Calculated properties

formula, symmetry, method, heat of formation [eV per atom]
Bi4As3Se, Pm, r2SCAN+rVV10, -0.07
CrTiSi4, P2, DFT (r2SCAN), -0.34
La4Te2I3, P-3m1, HSE06+D3, -1.62
Sn3Se3S, P21/m, DFT (r2SCAN), -0.41
Hf2Sr3O7, Ccce, r2SCAN+rVV10, -3.59
KSr2TaO5, Immm, DFT (r2SCAN), -2.99
In4SbSe3, I4/mmm, r2SCAN+rVV10, -0.48
gadolinium zirconate pyrochlore, -, hybrid DFT (HSE06), -3.60
Li5NbO5, C2/m, hybrid DFT (HSE06), -2.35
Zr3Se4, Cmmm, DFT (r2SCAN), -1.49
beta-silver orthovanadate, -, DFT (r2SCAN), -1.24
enargite-type copper selenophosphate, -, DFT (r2SCAN), -0.21
Co5Ti3, Im-3m, DFT (r2SCAN), -0.24
GaInZnTe4, I-4, r2SCAN+rVV10, -0.46
In5SrO8, F-43m, DFT (r2SCAN), -1.92
Tc3NbHf2, P4/mmm, r2SCAN+rVV10, -0.50